We ran r²SCAN+U+rVV10 on trigonal InCrSnF6 (space group P3m1, trigonal) and found that its K0 is 25 GPa.

We ran r²SCAN+rVV10 on rhombohedral TlTmTe2 (space group R-3m, rhombohedral) and found that its K0 is 38 GPa.